Computed values

bare wurtzite ZnO(10-10) surface, surface Zn atom (bonded to 3 O, and to O of the adsorbate; level with the adsorbate-free surface's top heavy atom) beside intact adsorbed MeOH, 0.75 nm⁻² coverage by r²SCAN on r²SCAN+rVV10 geometries → Bader charge of Zn (ground state) 1.29 e, Bader charge of Zn (with the core hole, counting its charge) 1.88 e
Ru(0001)-(2×2) with 0.25 ML of O in hcp sites, Zn atom (in CH3Zn; bonded to C, and to 3 Ru of the surface) of reacted ZnMe2 (split into CH3Zn (on Ru) and CH3 (on Ru)), 0.99 nm⁻² coverage by r²SCAN on r²SCAN+rVV10 geometries (remark: other products may be lower) → Bader charge of Zn (ground state) 0.59 e, Bader charge of Zn (with the core hole, counting its charge) 0.90 e, adsorbate's gain of Bader electrons with the core hole (which overstates the charge transfer) 0.74
GaN, nearest-neighbor Zn_Ga–Sc_Ga pair, charge -1, atom: Zn with 4 N at 2.02 Å, part of the defect by r2SCAN → Bader charge of Zn (ground state) 1.09 e